DFT results

Task: estimate the r²SCAN result for a S–O defect pair (S_N–O_N) in AlN.
Answer: transition level above valence band (+2/0) 3.76 eV

Task: estimate the r²SCAN result for a (0001)-oriented surface of LaMg₂Al₉ (R3̄m) (outermost layer half a layer of Al, subsurface Mg).
Answer: tensile surface stress averaged over directions 0.5 N/m

Task: estimate the HSE result for a (110)-oriented surface of Ag₂Al₂TeS₃ (C2) (outermost layer S, subsurface Al, from the bulk band edges).
Answer: electron affinity 4.0 eV

Task: estimate the HSE result for the (010) surface of DyAgSe2 (P212121) (ending in Se over Se and DyAg, from the bulk band edges) (remark: 4f levels left out).
Answer: ionization energy 6.3 eV

Task: estimate the HSE result for Si substituting for Ga (Si_Ga) in orthorhombic AgGaS₂.
Answer: transition level above valence band (+1/0) 2.35 eV and transition level below conduction band (+1/0) 0.03 eV

Task: estimate the r2SCAN with HSE06 band edges result for Li substituting for Ca (Li_Ca) in Ca₉CdO₁₀ (C2/m) (at (0, 0, 0) on Wyckoff site 2a, growth optimized to form this defect) (remark: further charges may be stable).
Answer: formation energy with Fermi level in mid gap -0.01 eV

Task: estimate the r²SCAN result for 6H-BaRuO3 (P63/mmc).
Answer: formation energy -2.0 eV/atom

Task: estimate the HSE result for a P–Ge defect pair (P_N–Ge_Ga) in GaN (remark: shallow levels aren't counted).
Answer: only stable charge 1 e

Task: estimate the r2SCAN with HSE06 band edges result for Mg substituting for La (Mg_La) in La₂Si₂O₇ (C2/m) (remark: further charges may be stable).
Answer: zero phonon line (electron capture at charge 0) 4.59 eV, relaxation energy (electron capture at charge 0) 1.36 eV, mean phonon energy (electron capture at charge 0) 68 meV, lower bound on the Huang Rhys factor (electron capture at charge 0) 19.9, classical barrier to nonradiative capture (electron capture at charge 0) 1.92 eV and emission peak if radiative (electron capture at charge 0) 3.23 eV

Task: estimate the r2SCAN+U result for a (001)-oriented surface of CoSb₂O₆ (P4₂/mnm) (outermost layer SbO₂, subsurface SbO₂, from the bulk band edges).
Answer: ionization energy 6.0 eV

Q: What does r2SCAN+rVV10 with HSE06 band edges give for a vacancy on the Ba sublattice (V_Ba) in BaSe₂ (C2/c) (Δμ at the growth limit of lowest defect ΔHf) (remark: further charges may be stable)?
A: The formation energy with Fermi level in mid gap is 2.00 eV.

Q: What does HSE give for Ge on In's site next to Zn on In's site in bixbyite In2O3 (Ia-3)?
A: The binding energy (positive if they attract) (Fermi level at mid-gap) is 0.49 eV, the binding energy (positive if they attract) (Fermi level at the conduction band's bottom) is 0.49 eV and the binding energy (positive if they attract) (between neutral defects) is 2.28 eV.

Task: estimate the r²SCAN result for the (100) surface of CeNiAl4 (Cmcm) (ending in CeNiAl4 over CeNiAl4).
Answer: work function 4.0 eV

Q: What does HSE give for Inᵢ migration in monoclinic HfO₂ (triply positive)?
A: The migration barrier (within the (-1 0 2) plane) is 2.35 eV.

Q: What does r2SCAN with HSE06 band edges give for the C self-interstitial (Cᵢ) in 6H-SiC (P6₃mc)?
A: The emission width at 300 K (electron capture at charge +2) is 0.52 eV.

Q: What does HSE give for a (101̄1)-oriented surface of Sr₃Se₂S (P3̄m1) (outermost layer half a layer of S, subsurface Sr, from the bulk band edges)?
A: The ionization energy is 5.4 eV.